First-principles data

At the LAK on r2SCAN geometries level, an O atom (bonded to 2 Ga and 2 Zn at 1.84 to 2.18 Å) in amorphous In-Ga-Zn oxide (In:Ga:Zn = 3:2:1) (defect-free, quenched sample 7) (remark: such values missed their lab check; a learned potential made the glass) shows a nuclear quadrupole coupling constant C_Q of ¹⁷O of 2.99 MHz.
According to r²SCAN, an O atom (bonded to 2 Ga and 2 Zn; to 1 Ga and 2 Zn without the defect; 3.81 Å from the defect) at an O vacancy (charge 0; the missing O was bonded to 2 Ga and 2 Zn; nearest metals Zn at 2.1 Å, Ga at 2.2 Å, Ga at 2.2 Å, Zn at 2.3 Å and Ga at 3.5 Å) in non-crystalline Ga-Zn oxide of metal composition Ga:Zn = 2:1 (remark: such values missed their lab check; a learned potential made the glass) has a nuclear quadrupole coupling constant C_Q of ¹⁷O of -3.04 MHz and an asymmetry parameter of the nuclear quadrupole interaction of 0.27.
According to LAK on r2SCAN geometries, an O atom (bonded to 1 In and 2 Ga; 3.83 Å from the defect) at interstitial H (charge -1; as a hydroxyl; nearest metals Ga at 2.5 Å, Ga at 2.6 Å, In at 2.6 Å, Ga at 2.8 Å and In at 2.8 Å) in non-crystalline In-Ga oxide of metal composition In:Ga = 1:2 (remark: such values missed their lab check; a learned potential made the glass; metals trap two of the electrons, and in HSE06 such forms are almost never as stable as charge +1; includes a lasting rearrangement of the glass) has a nuclear quadrupole coupling constant C_Q of ¹⁷O of 4.98 MHz.
At the LAK on r2SCAN geometries level, an O atom (bonded to 1 In and 2 Ga at 1.81 to 2.13 Å) in non-crystalline In-Ga oxide of metal composition In:Ga = 1:5 (undefected host, quenched structure no. 8) (remark: such values missed their lab check; a learned potential made the glass) shows a nuclear quadrupole coupling constant C_Q of ¹⁷O of 6.88 MHz.
At the LAK on r2SCAN geometries level, an O atom (bonded to 3 Ga; 3.86 Å from the defect) (the lower in coupling of 2 such) at an O vacancy (charge 0; the missing O was bonded to 3 Ga; nearest metals Ga at 1.5 Å, Ga at 1.7 Å, Ga at 2.9 Å, Ga at 3.0 Å and Zn at 3.5 Å) in non-crystalline Ga-Zn oxide of metal composition Ga:Zn = 5:1 (remark: such values missed their lab check; a learned potential made the glass) shows a nuclear quadrupole coupling constant C_Q of ¹⁷O of 4.33 MHz.
According to r2SCAN with semicore states, an O atom (bonded to 3 In at 2.08 to 2.13 Å) in non-crystalline In-Zn oxide of metal composition In:Zn = 2:1 (undefected host, quenched structure no. 8) (remark: such values missed their lab check; a learned potential made the glass) has a nuclear quadrupole coupling constant C_Q of ¹⁷O of 3.50 MHz.
At the HSE06 on r2SCAN geometries level, an O atom (bonded to 2 In and 1 Ga; 2.72 Å from the defect) at an O vacancy with one H 2.8 Å away (charge -1; as H on metal; the missing O was bonded to 3 In and 1 Ga; the metals nearest to the vacant site are Ga at 1.4 Å, In at 2.0 Å, In at 2.5 Å, In at 3.6 Å and Ga at 3.9 Å) in amorphous 3:1:1 indium-gallium-zinc oxide (remark: such values missed their lab check; a learned potential made the glass; metals trap two of the electrons, and in HSE06 such forms are almost never as stable as charge +1) shows a nuclear quadrupole coupling constant C_Q of ¹⁷O of 3.84 MHz.
According to r²SCAN, an O atom (bonded to 1 In and 2 Ga; 3.32 Å from the defect) at interstitial H (charge +1; as a hydroxyl; nearest metals Zn at 2.4 Å, Ga at 2.5 Å, Ga at 2.5 Å, In at 2.7 Å and In at 2.8 Å) in amorphous 1:4:1 indium-gallium-zinc oxide (remark: such values missed their lab check; a learned potential made the glass) has a nuclear quadrupole coupling constant C_Q of ¹⁷O of 5.29 MHz and an asymmetry parameter of the nuclear quadrupole interaction of 0.46.